Computed values

O-deficient, Ga-doped monoclinic Hf$_{0.5}$Zr$_{0.5}$O$_2$ (P21/c), 6.25% of cation sites holding Ga and 1.56% of O sites empty for charge neutrality, zero pressure, one Hf$_{15}$Zr$_{15}$Ga$_2$O$_{63}$ SQS
functional: r2SCAN
remark: not checked against measurements
ε$_∞$ (mean): 4.63

gas-phase dissociation SiMe(NH2) → SiMe + NH2
functional: ωB97M-V//ωB97X-D3(BJ)
remark: not checked against measurements
bond dissociation energy (BDE) at 0 K: 4.58 eV

rutile SnO$_2$, $\mathrm{In_{Sn}}$, lowest-energy configuration for each charge state
functional: DD-r²SCAN
remark: the supercell may bias an open shell's anisotropy; not checked against measurements
strain derivative of the formation energy in charge state 0 under tensile biaxial strain in the (001) plane: -92 meV/%
strain coefficient of the formation energy for uniaxial stress along [100], tension positive, charge state q = 0: -18 meV/%

gas-phase ligand exchange between Cu(acac)2 and Zn(C$_2$H$_5$)$_2$ to give Cu(C$_2$H$_5$)(acac) and Zn(C$_2$H$_5$)(acac), acac: acetylacetonate
functional: PW6B95-D3(BJ)//ωB97X-D3(BJ)
remark: not checked against measurements
ΔH of reaction at 298 K: 13.4 kJ mol⁻¹

amorphous HfO$_2$ with 6.7 OH/nm², reaction O-H* + HfCp2Cl2 → O-Hf(C5H5)Cl2* + CpH (HfCp2Cl2 = dichlorobis(cyclopentadienyl)hafnium) at a full inhibitor layer of (dimethylamino)trimethylsilane (bound by SiMe3(NMe2) + H* → SiC3H9* + C2H7N; 2.5 per nm²), less one molecule per cell,, 1.19 nm² of surface per supercell
functional: optB88-vdW//r²SCAN+rVV10
remark: not checked against measurements; from a constrained structure, not a true saddle; one patch of a glass that a learned potential made
energy of the transition state with respect to the separated reactants: 1.13 eV
reaction barrier from the adsorbed state: 2.44 eV
change in transition-state energy on inhibition, inhibited minus uninhibited, most favourable site on each surface: 1.86 eV

bare Ru(0001) surface, reaction HfCl4 → HfCl3* + Cl* at a full inhibitor layer of bis(dimethylamino)dimethylsilane (bound by SiMe2(NMe2)2 → SiC6H17N2* + ½ H2; 1.9 per nm²), supercell area 1.57 nm², p$_{gas}$ = 10 Pa
functional: transition-state theory on r²SCAN+rVV10
remark: not checked against measurements; an unconfirmed saddle; the inhibitors move aside, over an unknown barrier; the product can fall back, so it assumes a further step that takes 1 s; with estimated vibrations
log10 of the net rate per site in s⁻¹ at 150 °C, ignoring competing reactions: 4.0
log10 of the net rate per site in s⁻¹ at 250 °C, ignoring competing reactions: 1.1
log10 of the net rate per site in s⁻¹ at 350 °C, ignoring competing reactions: -1.2

amorphous SiO2 with 4.1 OH per nm², N atom (in C6H16N, which has no bond to the surface; bonded to H and 3 C; donating an H bond to O) of reacted NEt3 (turned into C6H16N (with H from the slab, with no bond to the surface)), coverage 0.69 per nm²
functional: PBEsol ΔSCF on r²SCAN+rVV10 geometries
remark: not checked against measurements; one small patch, and a learned potential made the glass; the surface is metastable, as it has a lower form; other products may be lower
core-level N 1s binding-energy shift (relative to N bonded to 3 C in gaseous NEt3): 2.63 eV

cubic In$_2$O$_3$, $\mathrm{N_{O}}$-$\mathrm{Ge_{In}}$ pair, charge +1, spin 1/2, on the In site with 6 O at a mean 2.18 Å, about C1 symmetry, nucleus: In with 6 O at 2.12 to 2.29 Å, 4.06 Å from the atom with the most spin
functional: HSE06
remark: this charge is never the stable one; the sign means little, as η is near 1
quadrupolar coupling constant C$_Q$ of ¹¹⁵In: -139 MHz
electric field gradient asymmetry parameter: 0.95

amorphous TiO$_2$ with 4.1 OH/nm², reaction O-H* + Ru(cymene)(chd) → O-Ru(chd)(cymene·H)* (Ru(cymene)(chd) = (1,3-cyclohexadiene)(p-cymene)ruthenium), supercell area 1.46 nm², p$_{gas}$ = 10 Pa
functional: transition-state theory on rev-vdW-DF2//r²SCAN+rVV10
remark: this method missed its lab check on sticking probabilities; a lower path may exist; one patch of a glass that a learned potential made; with estimated vibrations
decadic logarithm of the rate coefficient in s⁻¹ for reaction out of the adsorbed state at 250 °C: -1.9

isolated system of one neutral phosphorus atom and one neutral technetium atom, lowest electronic state found, interaction energy divided by the bare nuclear Coulomb repulsion
functional: scalar-relativistic r²SCAN
remark: not checked against measurements
V(r)/[Z₁Z₂e²/(4πε₀r)] at a separation of 0.2 Å: 0.250
V(r)/[Z₁Z₂e²/(4πε₀r)] at a separation of 0.25 Å: 0.191
V(r)/[Z₁Z₂e²/(4πε₀r)] at a separation of 0.3 Å: 0.150
V(r)/[Z₁Z₂e²/(4πε₀r)] at a separation of 0.35 Å: 0.122
V(r)/[Z₁Z₂e²/(4πε₀r)] at a separation of 0.4 Å: 0.0996
V(r)/[Z₁Z₂e²/(4πε₀r)] at a separation of 0.45 Å: 0.0800

gas-phase dissociative ionization e⁻ + In(vinyl)3 → In(vinyl)2 + C2H3⁺ + 2 e⁻
functional: B2GP-PLYP-D3(BJ)//ωB97X-D3(BJ)
remark: not checked against measurements
thermochemical threshold at 0 K: 11.67 eV

gas-phase reaction WCp(CO)2(NO) → W(CO)2(NO) + Cp
functional: ωB97M(2)//PBE0-D3(BJ)
remark: not checked against measurements
bond-breaking enthalpy at 298 K: 597.2 kJ mol⁻¹

non-polar orthorhombic (Pbcn) Hf0.5Zr0.5O2 with W on 6.25% of the cation sites and compensating vacancies on 3.12% of the cation sites, stress-free, one quasi-random Zr15Hf14W2O64 cell
functional: PBEsol
remark: not checked against measurements
computed E$_g$ (counting any defect levels): 2.83 eV

a 6-atom Sn cluster on Ti(0001), lowest form found, unreacted with the surface
functional: RPBE
remark: the same calculation in r2SCAN+rVV10 missed its lab check; the slab's magnetism may be an artefact
−E$_{form}$ per atom of the adsorbed cluster, relative to isolated adatoms (positive = stable): 0.01 eV
reaction energy for cluster(N) → cluster(N−1) + isolated adatom, all adsorbed: 0.01 eV
per-atom atomization energy of the supported cluster, to free atoms and the bare surface: 3.79 eV
energy cost of dividing into two surface-bound clusters with 4 and 2 atoms: -0.09 eV
energy cost of dividing into two surface-bound clusters with 3 and 3 atoms: -0.10 eV

gas-phase ion-pair formation e⁻ + SiH(NHtBu)2 → Si(NHtBu)2⁺ + H⁻ + e⁻
functional: r²SCAN-D4//ωB97X-D3(BJ)
remark: not checked against measurements
thermochemical threshold at 0 K: 8.31 eV

aqueous-phase scission of the gallium–arsenic bond in GaCl$_2$(H$_2$O)-AsH$_2$ (a molecular model for GaAs) by H$_3$PO$_4$, 3 additional explicit water molecules, 1 M etchant, pathway in which the metal first binds the incoming group
functional: ωB97M-V/SMD//B3LYP-D4
remark: this method missed its lab check; includes the metal's uptake of water; the metal may hold too few waters
Gibbs free energy of the reactant complex relative to the separated reactants at 25 °C: 12.5 kJ mol⁻¹
relative Gibbs energy of TS1 (Ga-O formation, 25 °C, separated reactants taken as zero): 37.8 kJ mol⁻¹
free-energy difference at 25 °C (first intermediate, with the bond intact and a non-water entering group attached to the metal, minus separated reactants): -14.6 kJ mol⁻¹
ΔG(separated reactants → TS2) at 25 °C with 2 H transfers in TS2: 43.7 kJ mol⁻¹
ΔG(separated reactants → Int2) at 25 °C, with the bond still intact and a new ligand other than water on the metal: 7.0 kJ mol⁻¹
relative Gibbs energy of TS3 (Ga-As scission, 25 °C, separated reactants = 0): 7.9 kJ mol⁻¹